First-principles data

| formula | symmetry | case | method | remark | result |
|---|---|---|---|---|---|
| Ca2NH | R-3m | neutral H vacancy, 28-atom cell | DFT-PBEsol | - | M<sub>tot</sub> per cell 1 μ_B; max. atomic spin moment m<sub>s</sub> 0.020 μ_B |
| cubic perovskite caesium calcium hydride | - | neutral H vacancy, 40-atom cell | r2SCAN+D4 | - | M<sub>tot</sub> per cell 1 μ_B; max. atomic spin moment m<sub>s</sub> 0.049 μ_B |
| cubic CoNiCuSi | F-43m | neutral Ni-on-Cu antisite defect, 32-atom cell | DFT-PBEsol | doubtful | M<sub>tot</sub> per cell 0.000 μ_B |
| monoclinic Ga<sub>6</sub>AlAs<sub>4</sub>Sb<sub>3</sub> | Cm | neutral Ga-on-As antisite defect (site 1 of 4), 42-atom cell | TPSSh | doubtful: the moment doesn't fit the electron count, so bands are partly filled on this k-mesh | M<sub>tot</sub> per cell 0.997 μ_B; max. atomic spin moment m<sub>s</sub> 0.069 μ_B |
| monoclinic BaMg<sub>2</sub>Sb<sub>2</sub> | C2/c | Te replacing Sb, 1 in 16 | GAM | doubtful | M<sub>tot</sub> per cell 1 μ_B |
| tetragonal Cu<sub>2</sub>InBSe<sub>4</sub> | I-4 | Br replacing Se, 1 in 20 | DFT (r2SCAN) | - | M<sub>tot</sub> per cell 0.926 μ_B; max. atomic spin moment m<sub>s</sub> 0.307 μ_B |
| tetragonal lead(II) titanate | P4mm | As replacing Ti, 1 in 8 | DFT (r2SCAN) | - | M<sub>tot</sub> per cell 1 μ_B; max. atomic spin moment m<sub>s</sub> 0.162 μ_B |
| monoclinic Al<sub>2</sub>B<sub>5</sub>N<sub>7</sub> | Cm | neutral N vacancy (site 1 of 4), 70-atom cell | AK13 | - | M<sub>tot</sub> per cell 1 μ_B; max. atomic spin moment m<sub>s</sub> 0.234 μ_B |
| 6H-BaFeO<sub>3</sub> | P6<sub>3</sub>/mmc | neutral O vacancy (site 2 of 2), 30-atom cell | hybrid DFT (HSE06) | doubtful: the cells may be in different spin or electronic states, so their differences needn't come from the stated change | M<sub>tot</sub> per cell 20 μ_B; max. atomic spin moment m<sub>s</sub> 4.058 μ_B |
| zinc orthosilicate-V | Imma | Cu replacing Zn (site 2 of 3), 1 in 8 | AM05 | - | M<sub>tot</sub> per cell 1 μ_B; max. atomic spin moment m<sub>s</sub> 0.588 μ_B |
| triclinic Na<sub>2</sub>HSI | P-1 | Bi replacing S, 1 in 6 | DFT-PBEsol | doubtful: it relaxed to a cell whose proportions differ from the given one's by over 8% | M<sub>tot</sub> per cell 0.321 μ_B; max. atomic spin moment m<sub>s</sub> 0.034 μ_B |
| orthorhombic GaAl<sub>5</sub>P<sub>3</sub>Sb<sub>3</sub> | Pmm2 | neutral Ga-on-P antisite defect (site 2 of 2), 24-atom cell | SCAN | doubtful: the moment doesn't fit the electron count, so bands are partly filled on this k-mesh | M<sub>tot</sub> per cell 0.553 μ_B; max. atomic spin moment m<sub>s</sub> 0.088 μ_B |